First-principles data

We ran DFT (PBE) on a sheet of AlGaSe2 (remark: doubtful: the cell and its end members may not have kept one structure) and found that its energy of mixing from GaSe and AlSe as such sheets is -14.12 meV/atom.